DFT results

InGaZnO4 (amorphous, low density, 4.75 g/cm³), O atom (bonded to 1 In, 1 Ga and 1 Zn; 2.67 Å from the defect) at an O vacancy (charge 0; the missing O was bonded to 1 In and 2 Ga; nearest metals Ga at 1.5 Å, In at 1.9 Å, Ga at 2.7 Å, Zn at 3.2 Å and Zn at 3.3 Å) by LAK on r2SCAN geometries (remark: such values missed their lab check; a learned potential made the glass) -> C_Q(¹⁷O) 3.34 MHz